According to mBEEF, Hf2AlN (space group R-3m) (on the lattice of Hf2GaN) has a N(E) within ~0.2 eV of E$_F$ of 0.319 states/eV per atom and a mean Fermi velocity ⟨v$_F$⟩ of 5.731 10⁵ m/s.

At the r2SCAN meta-GGA level, monoclinic ordered Sc$_{0.625}$Ga$_{0.375}$N (space group P2/m, no. 10) shows an E$_{form}$ of -1.41 eV atom⁻¹.

At the r2SCAN meta-GGA level, tetragonal GeSi$_4$C$_4$Sn (space group I$\bar{4}$, no. 82) shows a CBM effective mass of 0.29 m_e.

At the r2SCAN meta-GGA level, orthorhombic TaNiSi$_2$ (space group Cmcm, no. 63) shows a K$_0$ of 178 GPa.

At the HISS level, Ti5Mo2 (space group I4/mmm) shows a N(E) within ~0.2 eV of E$_F$ of 0.936 states/eV per atom.

At the MS0 level, rhombohedral AgCl$_3$ (space group R$\bar{3}$m, no. 166) shows a theoretical E$_g$ of 1.12 eV.

According to DD-PBE0, K2LaNb5O15 (space group P4/mbm) (-2.4% biaxial strain in the (001) plane) has a theoretical E$_g$ of 3.48 eV.

According to r2SCAN meta-GGA, monoclinic Ag$_2$InAsS$_4$ (space group C2, no. 5) has an atomic volume of 24.5 Å³ per atom.

At the SevenNet-l3i5+D3(BJ) (machine-learned potential) level, tetragonal Na$_2$H$_4$InO$_4$Cl (space group P4/nmm, no. 129) shows an E$_{form}$ of -1.40 eV atom⁻¹.

According to HSE06 hybrid DFT, tetragonal NpSi$_3$ (space group P4/mmm, no. 123) ((001) plane strained biaxially by +2.4%) has a theoretical E$_g$ of 0.00 eV.

According to HSE06 hybrid DFT, Rb2SrZn2S4 (space group C2/m) has a theoretical E$_g$ of 3.36 eV.

According to r2SCAN meta-GGA, Fe3Ir5 (space group P2/m) has an atomic volume of 13.5 Å³ per atom.

According to r2SCAN meta-GGA, Ti$_2$GaC MAX phase (space group P6$_3$/mmc, no. 194) ((11$\bar{2}$0) plane strained biaxially by +3%) has a (11$\bar{2}$0) out-of-plane strain of -1.102 %.

According to r2SCAN meta-GGA, tetragonal Pb$_4$Fe$_3$O$_8$F (space group P4/mmm, no. 123) (P = 3 GPa) has a N(E) within ~0.4 eV of E$_F$ of 0.167 states/eV per atom, an electron spin polarization in an energy window around E$_F$ of -53.11 % and a highest spin moment of any atom of 4.081 Bohr magnetons.

At the EAM (force field) level, tetragonal FePtPdNi$_5$ (space group P4/mmm, no. 123) shows a C$_{44}$ of 100.6 GPa, a Voigt-Reuss-Hill Poisson ratio ν$_{VRH}$ of 0.365, a speed of sound (longitudinal, polycrystalline) of 4.502 km s⁻¹, an aggregate shear-wave velocity V$_S$ of 2.074 km s⁻¹ and an elastic Debye temperature θ$_D$ of 305.4 K.

At the HSE06+D3(BJ) level, triclinic C$_{16}$H$_{12}$N$_2$O$_8$PtS$_4$ (space group P$\bar{1}$, no. 2) (remark: doubtful: the cell isn't fully relaxed; without LO-TO splitting) shows a maximum zone-center phonon frequency (no LO-TO splitting) of 3271 1/cm.